r²SCAN predicts that MgPt₆Al (space group P4/mmm) has a 5d-projected electron count per Pt site in the occupied bands of 9.0, an occupied Pt 5d band centre relative to EF of -3.46 eV, a 3p-projected electron count per Al site in the occupied bands of 2.1 and an occupied Al 3p band centre relative to EF of -5.04 eV.
r²SCAN+U+rVV10 predicts that NbVCl₆ (space group P-31m) has a 4d-projected electron count per Nb site in the occupied bands of 3.6, a 3d-projected electron count per V site in the occupied bands of 3.6, a centroid of the occupied V 3d PDOS (E_VBM = 0) of -1.65 eV, a 3p-projected electron count per Cl site in the occupied bands of 5.3 and a centroid of the occupied Cl 3p PDOS (E_VBM = 0) of -4.13 eV.
r²SCAN+U gives Na₄Ni₃Sb₂O₁₀ (space group C2/m) a 2p-projected electron count per O site in the occupied bands of 5.2 and a centroid of the occupied O 2p PDOS (E_VBM = 0) of -2.77 eV.
r²SCAN predicts that EuMg(CO₃)₂ (space group R-3) has a 2p-projected electron count per O site in the occupied bands of 4.4 and a centroid of the occupied O 2p PDOS (E_VBM = 0) of -7.09 eV.